[r²SCAN+rVV10 shifted to the HSE06 gap] EuBa3Br4F4 in No. 99: refractive index for 589 nm light polarised normal to the c axis = 1.76, n_c(589 nm) = 1.75